PBE0-D3(BJ) gives the gas-phase reaction PMe2Cl → PMe2 + Cl a d(P-Cl) to the leaving ligand in the reactant of 2.078 Å, a total WMBO to the leaving ligand of 0.88, a compliance-based force constant of the bond that breaks of 239 N/m, a total Bader charge of the departing ligand in the reactant complex of -0.61 e and an unrelaxed electronic dissociation energy of 362 kJ/mol.